{"compound": "layered alpha-lithium metaaluminate", "system": "-2.4% biaxial strain in the (0001) plane", "method": "DFT (PBE)", "static ε_r": 11}
{"compound": "ordered Cd₀.₂₅Zn₀.₇₅S₀.₇₅Se₀.₂₅", "space_group": "Cm", "system": "+1.6% biaxial strain in the (001) plane, other dimensions held", "method": "DFT (r2SCAN)", "static ε_r": 9}
{"compound": "ordered In₀.₅Al₀.₅P₀.₅As₀.₅", "space_group": "P3m1", "system": "-1% biaxial strain in the (0001) plane", "method": "DFT (PBEsol)", "remark": "doubtful", "static ε_r": 12}
{"compound": "MgZnTe2", "space_group": "P3m1", "system": "+3% biaxial strain in the (11-20) plane", "method": "DFT (PBEsol)", "remark": "doubtful", "static ε_r": 10}